Simulation summary

[Sr(NH$_3$)(H$_2$O)$_8$]²⁺ in aqueous solution, tricapped trigonal prismatic, singlet
functional: B3LYP-D4/C-PCM with no outer waters
bond length from Sr to ammonia: 2.722 Å
shortest bond length from Sr to water: 2.649 Å
longest bond length from Sr to water: 2.796 Å